Computed values

We ran r2SCAN+rVV10 on the band of the O-H stretch of hydrogen-bonded OH bonded to Si (the lower in wavenumber of 2 such; one mode per cell) at the reacting site after the step O-H* + SiPh(OMe)3 → O-SiPh(OMe)2* + MeOH on hydroxylated (101) face of α-cristobalite SiO2 with 4.9 OH nm⁻² present as single silanols (1.6 nm² surface cell) (remark: such values missed their lab check in r2SCAN+rVV10; the product may have lower forms) and found that its harmonic wavenumber is 3364 cm-1 and its harmonic wavenumber with D in place of H is 2456 cm-1.
When the complex formed by O in an interstitial position and a substitutional Se atom (O_i–Se_Si) in diamond cubic Si (charge +1, Cs symmetry, local vibrational mode: the highest of 2, an asymmetric Si-O-Si stretch) is calculated with PBEsol at r2SCAN's lattice, the harmonic wavenumber (64-site cell, one k-point) is 1072 cm-1.
We ran PBEsol on the band of the N-H stretch of hydrogen-bonded NH bonded to two Si (the lower in wavenumber of 2 such; one mode per cell) at the reacting site after the step N-H* + SiMe3Cl → N-SiMe2Cl* + CH4 on β-Si3N4(0001) surface terminated with 6.0 NH2 and 6.0 NH per nm² (1.5 nm² surface cell) (remark: such values missed their lab check in r2SCAN+rVV10; the product may have lower forms) and found that its harmonic wavenumber is 2939 cm-1.